Calculated properties

- Si–O bond scission in aqueous Si(OSiH3)F2-OSiH3, a molecular model of SiO2, by H2O with the aid of H3PO4, with 3 extra explicit water molecules and 1 M etchant, via an associative route: PBE0-D3(BJ)/SMD//B3LYP-D4 (remark: this method missed its lab check) G(TS4) − G(separated reactants) for Si-O cleavage at 25 °C 55.8 kJ mol⁻¹
- HF-induced splitting of the Si–N bond in a water-solvated silicon nitride cluster (SiF3-NHSiF3), with 3 extra explicit water molecules and 1 M etchant, via an associative route: r²SCAN-D4/SMD//B3LYP-D4 (remark: this method missed its lab check) free energy of the fourth transition state (Si–N bond breaking with hydrogen transfer) with respect to the isolated reactants at 25 °C -24.4 kJ mol⁻¹, Gibbs free energy of the product complex relative to the separated reactants at 25 °C -46.2 kJ mol⁻¹
- the aqueous oxidation of the Si-H bond of SiF3-H by H2O2 with F⁻, 3 further explicit waters, etchant at 1 mol/L, its parts already together, multistep oxidation: ωB97M-V/C-PCM//B3LYP-D4 (remark: this method missed its lab check) relative Gibbs energy of transition state 4 with respect to the separated reactants, Si-F bond forming and H transfer, at 25 °C 19.2 kJ mol⁻¹, Gibbs free energy of the fourth intermediate (adduct) relative to the separated reactants at 25 °C 15.1 kJ mol⁻¹, Gibbs energy of the fifth transition state relative to the separated reactants (H-O forms, Si-H breaks and O-O breaks, 25 °C) 39.2 kJ/mol, Gibbs free energy of the product complex relative to the separated reactants at 25 °C -486.6 kJ mol⁻¹
- Si–N bond cleavage in Si(CH3)(NH2)2-NHSiH3 (SiCN cluster model) by HF with HCl in aqueous solution, associative mechanism, 3 additional explicit waters, preformed etchant complex at 1 mol/L: r²SCAN-D4/SMD//B3LYP-D4 (remark: this method missed its lab check; no saddle was found, so a constrained structure stands in for it) G(TS4) − G(separated reactants) for Si-N cleavage at 25 °C -68.5 kJ mol⁻¹
- aqueous cleavage of the Si-N bond of Si(SiH3)2(NH2)-NHSiH3 (a cluster model of silicon-rich nitride) by water (helped by H3PO4), with 3 extra explicit water molecules and 1 M etchant, via an associative route: LC-ωPBE-D3(BJ)/SMD//B3LYP-D4 (remark: this method missed its lab check; in ωB97M-V/SMD it lies below a neighboring minimum, so is no barrier from that side) relative Gibbs energy of TS4 (hydrogen transfer, 25 °C, separated reactants taken as zero) -11.2 kJ mol⁻¹
- aqueous Si-N bond scission in Si(NH2)3-NHSi(OH)3 (a cluster representing silicon nitride) by HF in the presence of H3O⁺, associative mechanism, 3 additional explicit waters, preformed etchant complex at 1 mol/L: r²SCAN-D4/SMD//B3LYP-D4 (remark: this method missed its lab check; in ωB97M-V/SMD it lies below a neighboring minimum, so is no barrier from that side) Gibbs energy ΔG of the 2-fold H-transfer transition state TS4 referenced to the separate reactants at 25 °C -115.8 kJ mol⁻¹, relative free energy of the H-transfer TS6 with respect to the isolated reactants at 25 °C -147.9 kJ mol⁻¹
- aqueous Si-N bond scission in Si(NH2)2F-NHSiH3 (a cluster representing silicon nitride) by H3PO4 in the presence of H3O⁺, associative mechanism, 3 additional explicit waters, preformed etchant complex at 1 mol/L: ωB97M-V/SMD//B3LYP-D4 (remark: this method missed its lab check) relative Gibbs energy of TS4 (hydrogen transfer, 25 °C, separated reactants taken as zero) -75.2 kJ mol⁻¹, free-energy change at 25 °C on going from the separated reactants to the sixth transition state (cleavage of the Si-N bond) -80.8 kJ mol⁻¹
- HF2⁻-mediated Si–N bond scission in the SiCN model cluster SiF3-NHSi(CH3)3 in water, with 3 extra explicit water molecules and 1 M etchant, via an associative route: r²SCAN-D4/SMD//B3LYP-D4 (remark: this method missed its lab check) free energy of the fourth transition state (Si–N bond breaking with hydrogen transfer) with respect to the isolated reactants at 25 °C -19.3 kJ mol⁻¹, Gibbs free energy of the product complex relative to the separated reactants at 25 °C -89.3 kJ mol⁻¹
- aqueous Si-N bond scission in Si(NH2)F2-NHSiH3 (a cluster representing silicon nitride) by H3PO4 in the presence of H3O⁺, associative mechanism, 3 additional explicit waters, preformed etchant complex at 1 mol/L: r²SCAN-D4/SMD//B3LYP-D4 (remark: this method missed its lab check; in ωB97M-V/SMD it lies below a neighboring minimum, so is no barrier from that side) relative Gibbs energy of TS4 (hydrogen transfer, 25 °C, separated reactants taken as zero) -80.2 kJ mol⁻¹
- aqueous cleavage of the Hf-N bond of Hf(NH2)3-NHHf(NH2)3 (a cluster model of a nitrogen-rich nitride of Hf) by HF2⁻, with 3 extra explicit water molecules and 1 M etchant, route where the new group first attaches to the metal: r²SCAN-D4/SMD//B3LYP-D4 (remark: this method missed its lab check; includes the metal's uptake of water; the metal may hold too few waters; forms with a further bridge, which can be much lower, were left out) relative Gibbs energy of TS4 (hydrogen transfer, 25 °C, separated reactants taken as zero) -406.6 kJ mol⁻¹, Gibbs energy of the fourth intermediate relative to the separated reactants, with the bond whole and a new group other than water on the metal, 25 °C -413.5 kJ mol⁻¹, ΔG of TS5 (Hf–N cleavage) vs. separated reactants at 25 °C -385.9 kJ mol⁻¹
- reaction of the F⁻ anion with the silicon nitride model compound SiF3-NHSiH3 to break the Si–N bond under aqueous conditions, with 2 extra explicit water molecules and 1 M etchant, via an associative route: PBE0-D3(BJ)/SMD//B3LYP-D4 (remark: this method missed its lab check) G(TS4) − G(separated reactants) for Si-N cleavage at 25 °C -40.0 kJ mol⁻¹, Gibbs free energy of the product complex relative to the separated reactants at 25 °C -60.5 kJ mol⁻¹
- NH3-induced splitting of the Si–N bond in a water-solvated silicon nitride cluster (Si(NH2)3-NH2), with 3 extra explicit water molecules and 1 M etchant, via an associative route: ωB97M-V/SMD//B3LYP-D4 (remark: this method missed its lab check; in ωB97M-V/SMD it lies below a neighboring minimum, so is no barrier from that side) G(TS4) − G(separated reactants) for Si-N cleavage at 25 °C 55.1 kJ mol⁻¹